First-principles data

When a Tc interstitial defect (Tc_i) in Si (lowest-energy configuration for each charge state) is calculated with HSE, the ΔEf (q = 0) at a hydrostatic volume change ΔV/V0 = -1.5% is 11 meV, the ΔEf (q = 0) at a hydrostatic volume change ΔV/V0 = +1.5% is -9 meV, the strain-induced change in formation energy of the defect in charge state 0, most favourable orientation, (001) biaxial strain of -2% is -20 meV, the strain-induced change in formation energy of the defect in charge state 0, most favourable orientation, (001) biaxial strain of +2% is -43 meV, the strain-induced shift in formation energy for the lowest-energy defect orientation, uniaxial stress along [110], -1% strain, q = 0 is -5 meV and the strain-induced shift in formation energy for the lowest-energy defect orientation, uniaxial stress along [110], +1% strain, q = 0 is -12 meV. We ran rev-vdW-DF2 on cyclo[C(C(CH3)2)CHCHC(CH3)CHCH]* → cyclo[C(C(CH2)(CH3))CHCHC(CH3)CHCH]* + H* on Ru(10-11) (remark: not checked against measurements) and found that its ΔE_rxn (species adsorbed separately) is -0.65 eV. When the reaction O-H* + O-Si(nPr)Cl2* → (O)2Si(nPr)Cl* + HCl (later ligand exchange; following O-H* + Si(nPr)Cl3 → O-Si(nPr)Cl2* + HCl; the grafted Si is bonded to one O of the surface) on amorphous SiO2 with 4.1×10¹⁴ OH/cm² (1.45 nm² slab cell) is calculated with ωB97M-V//r²SCAN+rVV10 with a CCSD(T) cluster correction (remark: r2SCAN+rVV10 missed its lab check on barriers; a higher saddle may lie on the way; one patch of a glass that a learned potential made), the ΔE‡ is 1.53 eV and the backward barrier from the adsorbed products is 1.31 eV. When the reaction Al(Me2amd)2* + F* + H(Me2amd)(g) → Al(Me2amd)3* + HF(g) (Me2amd = N,N'-dimethylacetamidinate) at a top Al atom (originally bonded to 5 F) on a-AlF3 (lateral cell area of 1.39 nm²) is calculated with RPBE//r²SCAN+rVV10 (remark: not checked against measurements; a state may be metastable; one site of one small amorphous model), the ΔE of ligand uptake is 1.81 eV.